First-principles data

Within DFT (PBEsol), Cs2RbFeF6 (Fm-3m) is found to have a largest spin moment on one atom of 4.041 μB.

Within DFT (PBEsol), RbNdS2 (R-3m) is found to have a largest spin moment on one atom of 2.890 μB.

Within SCAN+rVV10, a neutral Mg vacancy in MgCdSTe (I212121) (32-atom cell) is found to have a largest spin moment on one atom of 0.110 μB.

A nanosheet of manganese disulfide (P63mc) (thickness of 2 layers) was studied in MS1, where its largest spin moment on one atom equals 2.904 μB.

CuB2SnO6 (P-1) was studied in r²SCAN+rVV10, where its largest spin moment on one atom equals 0.737 μB.

Within HSE06 hybrid DFT, K2AgVCl6 (P-3m1) is found to have a largest spin moment on one atom of 1.902 μB.

Within r²SCANh, a neutral Mo-on-Cr antisite in CrMoF6 (R-3) (32-atom cell) is found to have a largest spin moment on one atom of 2.937 μB.

H4MnS2Cl2 (C2/m) was studied in SCAN, where its largest spin moment on one atom equals 4.508 μB.

Cd4MnS4Se (I-4) was studied in r2SCAN meta-GGA, where its largest spin moment on one atom equals 4.369 μB.

Within optB88-vdW, C_O (next to 2 V) in cubic hafnium pyrovanadate (Pa-3) (1/28 substitution) (remark: doubtful: differences from other cells or methods may come from unequal k-meshes, smearings or other settings) is found to have a largest spin moment on one atom of 1.392 μB.

Ba3FeSn2O9 (P-3m1) was studied in HSE03, where its largest spin moment on one atom equals 3.775 μB.

BaMnCO3F2 (P63/m) was studied in DFT (PBEsol), where its largest spin moment on one atom equals 4.197 μB.

The (110) facet of TaRuO4 (I41md) (4.8-Å-thick slab) was studied in HSE06 hybrid DFT, where its largest spin moment on one atom equals 0.670 μB.

Within r²SCAN+D3(BJ), vanadium diselenide (R3m) is found to have a largest spin moment on one atom of 1.103 μB.

Within AM05, β-RbCrCl3 (C2/m) (remark: not the ground state) is found to have a largest spin moment on one atom of 3.843 μB.

Within HSE06 hybrid DFT, the (110) facet of NiAlS2 (I-42d) (3.7-Å-thick slab) is found to have a largest spin moment on one atom of 0.904 μB.

KNaLi2Ti2Cr2Se8 (C2/m) was studied in MS0, where its largest spin moment on one atom equals 3.058 μB.

The (100) facet of CaNi2O5 (Pmmn) (5.4-Å-thick slab) was studied in HSE06 hybrid DFT, where its largest spin moment on one atom equals 0.791 μB.

Sr2UCuAgS5 (Cm) was studied in HSE06 hybrid DFT, where its largest spin moment on one atom equals 2.056 μB.

The (110) facet of orthorhombic barium vanadium sulfide (23.0-Å-thick slab) was studied in HSE06 hybrid DFT, where its largest spin moment on one atom equals 1.095 μB.

Within HSEsol, Mg_Cr in L12 CrPt3 (Pm-3m) (1/8 substitution) is found to have a largest spin moment on one atom of 3.365 μB.

Within DFT-LDA, Tl11HgNb4S16 (I-4m2) (remark: doubtful: the moment doesn't fit the electron count, so bands are partly filled on this k-mesh) is found to have a largest spin moment on one atom of 0.173 μB.

The (110) facet of fluorite neptunium dioxide (5.6-Å-thick slab) was studied in DFT (PBEsol), where its largest spin moment on one atom equals 2.610 μB.

SrCaCu2F8 (I-4) was studied in r²SCAN+D3(BJ), where its largest spin moment on one atom equals 0.782 μB.